Calculated properties

[SOGGA] ordered Hg0.4Cd0.6Te (R3m), +1% (11-20) biaxial strain: atomic volume = 34.3 Å3/atom
[DFT (PBEsol)] Ba2CaB2O6 (R-3m): θD^el = 286.5 K